Calculated properties

tetragonal PtRbCsH₄ (#119) was studied in r2SCAN, where its m_e* equals 0.62 m_e. cubic Al₃Pu was studied in r2SCAN-L (remark: not the ground state), where its ⟨v_F⟩ equals 2.013 10⁵ m/s. tetragonal Cr₃Ta₅ (#123) was studied in HISS, where its average volume per atom equals 15.5 Å3/atom. Within LDA, monoclinic AlGaIn₂O₆ (#8) (biaxial ε_∥ = +0.5%, (010) plane) is found to have a calculated band-gap energy of 1.75 eV. Within WC, rhombohedral ZnBeSeTe (#160) is found to have a formation enthalpy of -0.54 eV/atom. rhombohedral La₃YO₆ (#148) was studied in MACE-MPA-0 (machine-learned potential), where its average volume per atom equals 18.0 Å3/atom. tetragonal Zn₅RuSc (#123) (biaxial ε_∥ = +2.4%, (001) plane) was studied in PBEsol+DMFT, where its highest long-lived on-site d-electron moment in the paramagnetic (PM) phase equals 0.111 μ_B, its maximum short-time (τ = 0) d-shell moment equals 1.310 μ_B and its quasiparticle mass renormalization equals 1.057. When unstrained ZnTe (zincblende, F-43m) is measured, the hole mass is 0.65 m_e. hexagonal ZnTe (#181) (biaxial ε_∥ = -2%, (101̄0) plane) was studied in PBEsol, where its hole effective mass m_h* harmonically averaged over directions equals 0.099 m_e, its strain energy per atom equals 7.742 meV/atom and its mean in-plane stress (negative in compression) equals -2.228 GPa.